{"formula": "dissociation of adsorbed CH₃CH(CH₃)N into CH₃C(CH₃)N* and H* on Si-terminated CoSi₂(111)", "xc": "r2SCAN+rVV10//rev-vdW-DF2", "remark": "not checked against measurements", "ΔE_rxn (species adsorbed separately) [eV]": -0.72}
{"formula": "CH₃CH₂CHC* → CH₃CHCHC* + H* on the Si-terminated tetragonal WSi₂(112) surface", "xc": "rev-vdW-DF2", "remark": "not checked against measurements", "ΔE_rxn (species adsorbed separately) [eV]": -0.65}
{"formula": "amorphous Si3N4 with 4.3 NH2 and 4.3 NH per nm²", "case": "reaction N-H* + HBpin → N-B(pin)* + H2 (HBpin = pinacolborane), 1.16 nm² cell", "xc": "HSE06-D3(BJ)//r2SCAN+rVV10", "remark": "not checked against measurements; its edge-sharing tetrahedra may be unusually reactive; one patch of a glass that a learned potential made; the slab has a lower form", "reaction energy to the adsorbed products, relative to the separated reactants [eV]": -1.23, "ΔE, separated reactants → separated products [eV]": -1.15, "overall reaction energy, separated reactants to separated products (annealed surface) [eV]": -1.24, "desorption energy E_des of the gas-phase product [eV]": 0.08}
{"formula": "bare W(110) surface", "case": "reaction Zr(NMe2)4 → C8H23N4Zr* + H* (by C-H scission; Zr(NMe2)4 = tetrakis(dimethylamido)zirconium) at a full inhibitor layer of butanethiol (bound by BuSH → C4H9* + S* + ½ H2; 2.7 per nm²), less one molecule per cell,, 1.48 nm² periodic slab model", "xc": "optB88-vdW//r2SCAN+rVV10", "remark": "not checked against measurements; other bonds change too", "reaction energy to the adsorbed products, relative to the separated reactants [eV]": -1.76}
{"formula": "surface reaction CH₂NC(CH₃)NC(a) → CH₃CNCH₂(a) + CN(a) over Ni-terminated Ni₂Si(100) (δ phase, axes b < a < c)", "xc": "RPBE//rev-vdW-DF2", "remark": "not checked against measurements", "ΔE_rxn (species adsorbed separately) [eV]": -0.45}
{"formula": "Hf₂Si₂O₅N₂ with an amorphous structure", "case": "reaction Hf-O + H2O → Hf-OH + H-O of one molecule with one Hf-O bond, 3-bond average, typical sites", "xc": "PBE0-D3(BJ) on r2SCAN+rVV10 geometries", "remark": "the same calculation in r2SCAN+rVV10 missed its lab check on reaction energies; a learned potential made the glass; the search is unsure in glasses with a metal; many such bonds gave no path; at some sites the attacked bond doesn't fully break", "E(product) − E(empty glass) − E(free molecule) [eV]": 0.43}
{"formula": "HCHO* → CH₂* + O* on the Si-terminated tetragonal MoSi₂(112) surface", "xc": "r2SCAN+rVV10//rev-vdW-DF2", "remark": "not checked against measurements", "ΔE_rxn (species adsorbed separately) [eV]": -0.91}
{"formula": "surface reaction Ir(CH₂CHCH₂)(CO)₃* + O* ⟶ Ir(CH₂CHCH)(CO)₃* + OH* on the Ir(111) slab", "xc": "RPBE//rev-vdW-DF2", "remark": "this method puts whole depositions too far uphill; a bond is so stretched that an adsorbate may be little more than its pieces; a ligand is bound by another atom than usual", "ΔE_rxn (species adsorbed separately) [eV]": 0.31}
{"formula": "W native oxide, modeled as a-WO₃ with 4.1 OH/nm²", "case": "reaction O-H* + MoCl5 → O-MoCl4* + HCl at a full inhibitor layer of (dimethylamino)trimethylsilane (bound by SiMe3(NMe2) + H* → SiC3H9* + C2H7N; 2.7 per nm²), 1.46 nm² periodic slab model", "xc": "HSE06-D3(BJ)//r2SCAN+rVV10", "remark": "not checked against measurements; a product has no bond to the surface, and might desorb; a surface atom is drawn up, over an unknown barrier; its electronic state is in doubt; may be too low, as electrons probably enter the slab's coarsely sampled conduction band; one patch of a glass that a learned potential made", "reaction energy to the adsorbed products, relative to the separated reactants [eV]": -0.38, "ΔE, separated reactants → separated products [eV]": -0.23}
{"formula": "α-cristobalite SiO₂(101) (Si-H coverage 4.9 nm⁻²)", "case": "reaction Si-H* + HfCl4 → Si-Cl* + HfHCl3, 1.63 nm² periodic slab model", "xc": "HSE06-D3(BJ)//r2SCAN+rVV10", "remark": "not checked against measurements", "reaction energy to the adsorbed products, relative to the separated reactants [eV]": 0.40, "ΔE, separated reactants → separated products [eV]": 1.00, "desorption energy E_des of the gas-phase product [eV]": 0.60}
{"formula": "amorphous Ta2O5 with 4.7 OH per nm²", "case": "reaction [C4H9O3P]H* + MoCl5 → [C4H9O3P]MoCl4* + HCl at a full inhibitor layer of butylphosphonic acid (bound by BuPO3H2 + OH* → PC4H10O3* + H2O; 4.7 per nm²), 1.27 nm² cell", "xc": "r2SCAN+rVV10", "remark": "not checked against measurements; one patch of a glass that a learned potential made; the slab has a lower form", "ΔE, separated reactants → separated products [eV]": 1.39}
{"formula": "amorphous AlOF", "case": "ligand transfer F* + TiCl4 → Cl* + TiFCl3, which hands Cl to a top Al atom (originally bonded to 4 F and 2 O), 1.39 nm² cell", "xc": "HSE06-D3(BJ)//r2SCAN+rVV10", "remark": "not checked against measurements; one site of one small amorphous model; the product has a lower form; the starting site has a lower form", "E_rxn, isolated reactants to isolated products [eV]": 1.14, "desorption energy of the product molecule [eV]": 1.79}